Al,P co-doped antipolar orthorhombic Pbca HfO2 with 9.38% Al and 9.38% P on the cation sites, stress-free, one quasi-random Hf26Al3P3O64 cell
functional: LDA
remark: not checked against measurements
relative energy with respect to the monoclinic phase: 159.1 meV per formula unit

antipolar orthorhombic (Pbca) ZrO2 with Al on 12.5% of the cation sites and Mo on 6.25% of the cation sites, stress-free, one quasi-random Zr26Al4Mo2O64 cell
functional: r2SCAN
remark: not checked against measurements; the monoclinic phase is strongly distorted
relative energy with respect to the monoclinic phase: 102.8 meV per formula unit

antipolar orthorhombic (Pbca) ZrO2 with Al on 12.5% of the cation sites and W on 6.25% of the cation sites, stress-free, one quasi-random Zr26Al4W2O64 cell
functional: HSE06 on r²SCAN+rVV10 geometries
remark: not checked against measurements
relative energy with respect to the monoclinic phase: 123.7 meV per formula unit